Calculated properties

Compound	Symmetry	System	Theory	Remark	Result
(Ca, Hf)-codoped w-AlN with Ca on 8.33% and Hf on 8.33% of cation sites	-	(0001)-oriented film at 0% epitaxial strain, biaxial, one Al40Ca4Hf4N48 special quasirandom structure, uniform switching through the hexagonal layered (h-BN-type) phase	HSE06 on r2SCAN+rVV10 geometries	not checked against measurements	polarization reversal barrier 363.0 meV per formula unit
gaseous Zr(SiMe3)(OMe)3	-	name: trimethoxo(trimethylsilyl)zirconium	binary-encounter-Bethe (BEB) theory on G0W0 levels//ωB97X-D3(BJ)	not checked against measurements	total electron impact ionisation cross-section at 8 eV 0.115 Å²; total electron impact ionisation cross-section at 10 eV 0.740 Å²; total electron impact ionisation cross-section at 12 eV 2.39 Å²; total electron impact ionisation cross-section at 15 eV 5.96 Å²; total electron impact ionisation cross-section at 20 eV 13.7 Å²; total electron impact ionisation cross-section at 30 eV 24.1 Å²
pristine Si(001)(2×1)	-	band of the Ge-H stretch of GeH2 bonded to Ge (one mode per cell) at the reacting site after the step Ge2H6(g) → Ge2H5* + H* (at the two atoms of one dimer (bare Ge and bare Ge)), slab model with a cell area of 2.4 nm²	rev-vdW-DF2	the product may have lower forms	harmonic vibrational wavenumber ν̃ 1962 cm^-1
the reaction SiH2Cl2* → SiHCl2* + H* on Si-terminated IrSi(011) (axes b < a < c) precovered with 8.9 Cl per nm²	-	1.57 nm² cell	r2SCAN+rVV10//rev-vdW-DF2	the same calculation in rev-vdW-DF2 missed its lab check on clean surfaces' barriers; the layer rearranges into a higher form than its reference, and a lower one may exist; an adsorbed state may be short-lived	reverse barrier referenced to the products adsorbed separately 1.73 eV
gaseous Sb(NMe2)3	-	name: tris(dimethylamido)antimony	binary-encounter-Bethe (BEB) theory on G0W0 levels//ωB97X-D3(BJ)	not checked against measurements	electron-impact ionization rate constant (Maxwellian EEDF, Te = 2 eV) 1.4e-15 m³/s; electron-impact ionization rate constant (Maxwellian EEDF, Te = 3 eV) 8.8e-15 m³/s; electron-impact ionization rate constant (Maxwellian EEDF, Te = 5 eV) 4.9e-14 m³/s; electron-impact ionization rate constant (Maxwellian EEDF, Te = 10 eV) 2.3e-13 m³/s
reaction step from Al(CH3)3* and MoF6* to Al(CH3)3F* and MoF5* on the Mo(111) facet	-	-	r2SCAN+rVV10//rev-vdW-DF2	the same calculation in rev-vdW-DF2 missed its lab check; the path may rise further; a lower minimum lies just before the saddle; only an estimate, as no saddle converged; further bonds break past the saddle	reaction barrier referenced to the separately adsorbed reactants 0.14 eV
4H-SiC	P6_3mc	Ga-Ga pair (GaSi–GaSi), 4H polytype, charge -1, spin 1/2, on the hexagonal site of Si and the hexagonal site of Si, about Cs symmetry, nucleus: C with 4 Si at 1.88 to 1.89 Å, 6.15 Å from the atom with the most spin, mean of 2 alike	DD-PBE0 on HSE06 geometries	-	isotropic ¹³C hyperfine coupling constant 4.29 MHz; dipolar part of the ¹³C hyperfine interaction, (A∥ − A_iso)/2 2.56 MHz; net spin within the atom's Voronoi cell 0.023 electrons
monoclinic ZrO2	P2_1/c	Sc-N pair (ScZr–NO), charge +1, spin 1/2, on the O site with 3 Zr at a mean 2.09 Å, about C1 symmetry, nucleus: Zr with 7 O at 2.08 to 2.28 Å, 3.14 Å from the atom with the most spin	HSE06	the isotropic part lacks core polarization	Zr-91 spin-dipolar hyperfine constant A_dip (A∥ = A_iso + 2A_dip) -1.80 MHz
OSiMe3/OH-terminated a-SiO2 (2.1 and 2.1 groups/nm², respectively)	-	band of the bend of OH bonded to Si (mixed with the Si-O stretch of OH bonded to Si; motion of the slab's own bonds; one mode per cell), slab model with a cell area of 1.5 nm²	PBEsol	not checked against measurements; one small patch, and a learned potential made the glass; rough, from few k-points	infrared band strength per cell, summed over the two in-plane axes 290 km/mol
Mg substitutional at the S site of freestanding single-layer 2H-MoS2	-	-	rev-vdW-DF2	such values missed their lab check	acceptor level (−/0) above Ev 1.54 eV; acceptor level (−/0) below Ec 0.19 eV; ε(0/-1) − E_vac -4.62 eV
bilayer of GaSe-type GaInS2 (S-Ga-In-S from the bottom) on SnSe2 in AbC BaaB stacking	-	site order bottom to top, uppercase = anion, coherently strained layers	optB86b-vdW	not checked against measurements	change in electrostatic potential from the bottom vacuum to the top vacuum -320.3 mV; interlayer shear frequency ωS in the rigid-layer model 14.9 cm^-1; rigid-layer compressional mode frequency 26.2 cm^-1
gaseous Pt(MeCp)Me2(NH2)	-	name: amidodimethyl(methylcyclopentadienyl)platinum	G0W0@ωB97X-D3(BJ)//ωB97X-D3(BJ)	not checked against measurements	IE of occupied level 25, numbered from the top with degenerate levels merged 27.4 eV
amorphous Ga-Zn oxide (Ga:Zn = 2:1)	-	Ga atom (neighbours O at 1.86, 1.94, 1.98 and 2.03 Å; H at 1.86 Å; nearest metal Zn at 2.88 Å; 1.86 Å from the defect) with the most spin in its sphere at an O vacancy holding two H (charge +1; as H2; the missing O was bonded to 2 Ga and 2 Zn; nearest metals Ga at 2.2 Å, Ga at 2.3 Å, Zn at 2.3 Å, Zn at 2.4 Å and Zn at 3.4 Å)	r2SCAN	a learned potential made the glass; this form is never the stable one in HSE06	local s spin magnetization inside the PAW sphere 0.065 electrons; p-projected spin density integrated over the atomic PAW sphere 0.056 electrons; on-site d spin population (PAW sphere) 0.018 electrons
α-tellurium dioxide	P41212	gold at the tellurium position	HSE06	-	zero-phonon energy for hole capture at a centre of charge -2 2.15 eV; relaxation energy for hole capture in charge state -2 1.01 eV; mean phonon energy of the q → q + 1 hole-capture transition with q = -2 56 meV; Huang–Rhys factor (lower bound) for hole capture in the -2 charge state 17.9; classical energy barrier for hole capture by multiphonon emission at charge -2 0.32 eV; vertical emission energy for radiative hole capture by the -2 state 1.14 eV
hydroxyl-terminated hexagonal La2O3(0001) with a surface OH density of 10.0 nm⁻²	-	band of the O-H stretch of OH bonded to three La (7 modes per cell), slab model with a cell area of 1.2 nm²	PBEsol	such values missed their lab check in r2SCAN+rVV10; one of several forms of this termination	ω_harm (intensity-weighted mean) 3691 cm^-1
reaction ZrHCp2Cl* → ZrCp2Cl* + H* on Al-terminated D023-ZrAl3(110)	-	-	r2SCAN+rVV10//rev-vdW-DF2	this method puts whole depositions too far uphill	ΔrE for separately adsorbed species 0.24 eV
subsurface P_i beneath Si/Ti-terminated TiSi(210)	-	axes b < c < a, 1.0 P atoms/nm², most stable site up to 2.15 Å deep	BEEF-vdW on rescaled rev-vdW-DF2 geometries	the same calculation in rev-vdW-DF2 missed its lab check on pure metals; metastable, as a structure with a displaced host atom lies over 1 eV lower	phosphorus absorption energy (gas reference: PH3 minus 3/2 H2, negative for exothermic uptake) 1.84 eV; energy relative to adsorbed P 2.81 eV
Si–Si bond cleavage in the silicon cluster model SiH2(OH)-SiH3 by HF2⁻ in the presence of NH4⁺ in aqueous solution	-	extra explicit H2O: 3, etchant: 1 mol/L, preassociated, mechanism: associative	ωB97M-V/SMD//B3LYP-D4	this method missed its lab check; the change with temperature is unreliable; rough, as its top isn't a saddle	Δ‡G at 80 °C (greatest increase from the reactants or any preceding local minimum) 81.7 kJ mol⁻¹; per-bond log10 TST rate (rate in s⁻¹) for 1 M preassociated etchant at T = 80 °C 0.8
amorphous oxide with a metal composition of In:Ga:Zn = 2:1:2	-	Zn atom (bonded to 4 O and 1 H; to 5 O without the defect; 1.68 Å from the defect) at interstitial H (charge -1; as H on metal; nearest metals Zn at 1.7 Å, Zn at 1.7 Å, In at 3.2 Å, In at 3.2 Å and Zn at 3.5 Å)	HSE06 on r2SCAN geometries	such values missed their lab check; a learned potential made the glass; usually not the lowest form at this charge	C_Q(⁶⁷Zn) -19.0 MHz
amorphous Ga-Zn-O with Ga:Zn = 1:1	-	O atom (bonded to 3 Zn; 3.55 Å from the defect) at interstitial H (charge -1; as a hydroxyl; nearest metals Zn at 2.4 Å, Zn at 2.4 Å, Zn at 2.6 Å, Zn at 2.7 Å and Zn at 3.2 Å)	HSE06 on r2SCAN geometries	such values missed their lab check; a learned potential made the glass; metals trap two of the electrons; includes a lasting rearrangement of the glass	¹⁷O NMR quadrupolar coupling parameter C_Q 5.00 MHz
α-Al2O3	R-3c	C-C pair (CAl–CAl), charge -2, Ci symmetry, local vibrational mode: the 3rd highest of 5, shared by the defect's C and C	PBEsol at r2SCAN's lattice	its lab check passed, but had no case like this	ω_harm 1353 cm^-1
B-Nb2O5	C2/c	Ca-for-Nb substitution (CaNb)	DD-RSH-CAM	-	classical barrier for nonradiative electron capture in the -2 charge state 0.05 eV
amorphous Ga2O3	-	Ga atom (neighbours O at 1.79, 1.88 and 1.88 Å; H at 1.62 Å; nearest metal Ga at 3.09 Å; 1.62 Å from the defect) at an O vacancy holding one H (charge +1; as H on metal; the missing O was bonded to 3 Ga; nearest metals Ga at 1.9 Å, Ga at 2.0 Å, Ga at 2.4 Å, Ga at 2.8 Å and Ga at 3.6 Å)	r2SCAN	such values missed their lab check; a learned potential made the glass; the sign means little, as η is near 1	C_Q(⁷¹Ga) 17.3 MHz; asymmetry parameter of the nuclear quadrupole interaction 0.88
amorphous oxide with a metal composition of In:Ga:Zn = 3:2:1	-	Zn atom (with a share of the trapped electrons; neighbours O at 1.94, 2.00 and 2.19 Å; nearest metal Ga at 2.53 Å; 1.48 Å from the defect) at an O vacancy (charge 0; the missing O was bonded to 1 In, 1 Ga and 1 Zn; nearest metals Zn at 1.5 Å, Ga at 1.7 Å, In at 2.5 Å, In at 3.1 Å and Ga at 3.4 Å)	r2SCAN	such values missed their lab check; a learned potential made the glass	C_Q(⁶⁷Zn) 24.3 MHz; asymmetry parameter of the nuclear quadrupole interaction 0.72
bulk SiGe (F-43m) in which V substitutes for 6.25% of the Si (N_V = 1.5×10²¹ cm⁻³)	-	ordered alloy, periodically repeated neutral dopants, lattice constants fixed at the undoped r2SCAN values, no SOC	LAK on r2SCAN geometries	not checked against measurements	shift of the lowest majority-spin VBM-derived level upon doping -0.257 eV; spectral weight of the lowest component of the split valence band maximum in the majority-spin channel 80 %; energy of the second-lowest majority-spin VBM-derived level relative to the undoped VBM 1.962 eV; spectral weight of the 2nd-lowest sublevel of the split VB edge for majority spin 12 %
amorphous oxide with a metal composition of In:Ga:Zn = 1:3:6	-	Ga atom (with a share of the trapped electrons; neighbours O at 1.88, 1.88 and 1.95 Å; nearest metal Ga at 2.43 Å; 2.11 Å from the defect) at an O vacancy holding one H (charge -1; as H on metal; the missing O was bonded to 1 Ga and 3 Zn; nearest metals Zn at 1.9 Å, Zn at 2.0 Å, Ga at 2.1 Å, Zn at 2.7 Å and Ga at 2.8 Å)	r2SCAN	a learned potential made the glass; metals trap two of the electrons, and in HSE06 such forms are almost never as stable as charge +1	defect-induced increase in the s-electron population of the atom's sphere 0.12
rock-salt MgO:Sc,Li with 2 Sc_Mg and 2 Li_Mg in 16 formula units	-	lowest-energy config. found, stress = 0, SG C2/m, pseudocubic a ≤ b ≤ c	LDA	the same calculation in PBEsol on the r2SCAN+rVV10 structure missed its lab check	aa component of the electronic dielectric tensor 3.43; ε∞ (E ∥ b) 3.40; electronic (ion-clamped) permittivity along c 3.40
a-InGaZnO4 terminated by OH at an areal density of 6.9 nm⁻²	-	band of the O-H stretch of OH bonded to Ga (one mode per cell) at the reacting site before the step O-H* + TiCl4 → O-TiCl3* + HCl, slab model with a cell area of 1.2 nm²	r2SCAN+rVV10	not checked against measurements; one small patch, and a learned potential made the glass	out-of-plane IR intensity per cell 7.9 km/mol
interstitial oxygen near the interface between amorphous SiO2 and amorphous InGaZnO4 in model 2	-	host: amorphous InGaZnO4, depth from interface 2: 4.0 Å, coordination at charge +1: 2 In + 1 Zn, at charge -2: 2 In + 1 Zn	r2SCAN	one site in one model; the defect moves or rebonds away from this site; not converged with the cell's size; its depth differs with its charge; the same calculation in HSE06 missed its lab check	effective correlation energy U (negative for negative-U behavior), charge state 0 1.20 eV; effective correlation energy U (negative for negative-U behavior), charge state -1 -0.99 eV
amorphous TiSi2O6	-	reaction Si-O + NH3 → Si-NH2 + H-O of one molecule with one Si-O bond, at one 1.64 Å bond picked for a low transition state, with the attacked Si bonded to 4 O, and the leaving O to 1 Si and 1 Ti at an angle of 140° to the bond	transition-state theory on r2SCAN+rVV10	not checked against measurements; a learned potential made the glass; other bonds change too; the search is unsure in glasses with a metal; rough, as the saddle's unstable mode wasn't resolved; no tunnelling or back reaction	log10 per-bond rate (s⁻¹, equilibrated with 1 bar of gas, 400 °C) 4.2; log10 per-bond rate (s⁻¹, equilibrated with 1 bar of gas, 900 °C) 4.9
reactant complex of the gas-phase ligand exchange Rh(MeCp)(chd) + AlCl3 → Rh(chd)Cl + Al(MeCp)Cl2	-	singlet; chd: 1,3-cyclohexadiene	ωB97X-D3(BJ)	-	entropy change from the isolated reactants at 298 K and 1 bar -170.4 J/(mol K); net charge of the first reactant fragment from Hirshfeld population analysis 0.36 e
dissociation of adsorbed Al(CH3)2Cp into adsorbed Al(CH3)Cp and adsorbed CH3 on Al/Ni-terminated NiAl(110)	-	-	harmonic transition-state theory on rev-vdW-DF2	this method missed its lab check on barriers; an adsorbate's ring lies on the surface, and has nearly left its metal	log10 k_fwd (s⁻¹) at 200 °C 9.0; log10 k_fwd (s⁻¹) at 300 °C 9.8; log10 k_fwd (s⁻¹) at 400 °C 10.3